Calculated properties

Mn2CoNi in Pmmm, +2.25% biaxial strain in the (100) plane by WC → magnetic moment per atom 0.27 Bohr magnetons per atom
Cl3 Cu1 K1 in Pm-3m, cubic, on the lattice of KCdCl3 by GGA-PBE → DOS within ~0.2 eV of EF 0.475 states/eV per atom, largest atomic spin magnetic moment 0.000 μB
ordered W0.5Mo0.5Ru3 in P-6m2, hexagonal, +2% biaxial strain in the (0001) plane by GGA-PBE → DOS within ~0.2 eV of EF 1.049 states/eV per atom
Ba2 Bi1 Nb1 O6 in P4/mmm, tetragonal by MACE-MPA-0 (machine-learned potential) → average volume per atom 16.4 A^3/atom
ordered Si0.5Sn0.5 in R3m, rhombohedral, -0.5% biaxial strain in the (0001) plane by GGA-PBE → DOS within ~0.2 eV of EF 0.102 states/eV per atom, average of the two in-plane principal stresses (tension taken as positive) -0.566 GPa
Cu2 O4 Sn1 Zn1 in P4mm, tetragonal, at 3 GPa by r2SCAN+D3(BJ) → cell parameter a 3.798 Å, cell length c 6.997 Å, calculated density 6.174 g/cc, average nearest-neighbour interatomic distance 1.973 Å, shortest Zn–X distance (X in the first shell) 1.988 Å, d_max from Zn to its first coordination shell 1.988 Å
C, two-dimensional (2D) nanosheet, +2% uniaxial strain in its plane, at right angles to a shortest lattice vector, other dimensions held by GGA-PBEsol → softest optical mode frequency at q = 0 (negative if unstable) 875.8 cm-1
Ir1 Ru1 Si4 in P4/mmm, tetragonal, +2% biaxial strain in the (110) plane, other dimensions held by GGA-PBE (remark: doubtful) → elastic strain energy 13.18 meV/atom
Ba1 Mg1 Te4 in P2_1/c, monoclinic, on the lattice of CaMgTe4 by GGA-PBE → average nearest-neighbour interatomic distance 2.851 Å, mean Ba-site bond distance (CN = 6) 3.358 Å
Al3 B5 N8 in Pm, monoclinic by PBE+D3(BJ) → average volume per atom 9.7 A^3/atom
Ru1 V3 Zr2 in P6_3/mmc, hexagonal by GGA-PBE → cell parameter a 5.290 Å, cell length c 8.232 Å
Ca1 Mg1 P4 V2 in P4/mmm, tetragonal by MACE-MPA-0 (machine-learned potential) → B0 70 GPa
Ag1 Cu1 Sn2 in P4mm, tetragonal by rev-vdW-DF2 → E_form 0.07 eV/atom
Co1 Fe1 in C2/m, monoclinic by GGA-PBE → cell parameter a 4.910 Å, length of lattice vector b 8.001 Å, cell length c 4.908 Å, calculated density 8.370 g/cc, average nearest-neighbour interatomic distance 2.445 Å, angle β between the conventional lattice vectors a and c 109.1 ° [measured: Co1 Fe1 (wairauite, Pm-3m): density = 8.23 g/cm³ (calculated from X-ray cell)]
Ba1 Hf2 O6 Sr1 in P4/mmm, tetragonal, -0.8% uniaxial strain along [100] by AM05 → average volume per atom 14.0 A^3/atom
vacancy-ordered double perovskite Cs2TeCl6, +2% biaxial strain in the (001) plane by GGA-PBEsol (remark: doubtful) → direction-averaged hole mass mh (harmonic mean) 2.272 m_e
Au4 O3 S3 in C2, monoclinic, +2% biaxial strain in the (001) plane by PET-OMAD-S (machine-learned potential) → average volume per atom 17.1 A^3/atom
Sr2GeMnO6 in P-3m1, at 6 GPa by GGA-PBE (remark: not the ground state) → largest atomic spin magnetic moment 2.658 μB
Li2 Sr1 in Fd-3m, cubic by PET-OMat-S (machine-learned potential) (remark: without LO-TO splitting) → highest optical phonon frequency at Γ 247 cm-1
In3GaSe3S in P3m1, -1.5% biaxial strain in the (0001) plane by SevenNet-l3i5+D3(BJ) (machine-learned potential) → elastic strain energy 3.452 meV/atom, average of the two in-plane principal stresses (tension taken as positive) -1.379 GPa
Ba2SnTiO6 in P4mm, started as Pm by rSCAN → average volume per atom 13.5 A^3/atom
C1 Cs1 N1 S1 in Pnma, orthorhombic, -1% biaxial strain in the (001) plane by PBE+D3(BJ) → calculated minimum direct band gap 4.259 eV
ordered Mg0.5Zn0.5O in Cm, monoclinic, -1% uniaxial strain along [100] by rigid-ion Morse (force field) → elastic strain energy 0.297 meV/atom, tension-positive uniaxial stress -0.810 GPa
Nb1 S1 Te1 in P3m1, trigonal by PBE+D3(BJ) (remark: doubtful) → DOS within ~0.4 eV of EF 0.795 states/eV per atom
Bi1 Ca4 O1 Sb1 in I4mm, tetragonal by HSE06@PBE → calculated E_gap 1.76 eV
Al1 Cu2 Ga1 O4 in P-3m1, trigonal, -1% uniaxial strain along [11-20] by GGA-PBEsol → static dielectric constant 10.0
Sb2 Se2 Te1 in R-3m, rhombohedral, +3% biaxial strain in the (0001) plane, other dimensions held by PBE+D3 (remark: without LO-TO splitting) → highest optical phonon frequency at Γ 175 cm-1
HfGe2SiO8 in P2/m by GGA-PBEsol → calculated E_gap 1.85 eV
Cu by rSCAN (remark: doubtful: it includes the strain energy of another functional's geometry) → relative energy vs. the I4/mmm polymorph -39.04 meV/atom
N4 Si1 Zr2 in Imma, orthorhombic by MACE-MPA-0 (machine-learned potential) (remark: without LO-TO splitting) → highest optical phonon frequency at Γ 660 cm-1
Bi1 Li1 O3 in R-3c, rhombohedral by GGA-PBE → softest optical mode frequency at q = 0 (negative if unstable) -156.9 cm-1
Mn5Si3-type Nb5Si3 by PW91 → calculated E_gap 0.00 eV [measured: Nb5Si3 (I4/mcm): band gap = 0 eV (metallic, no gap)]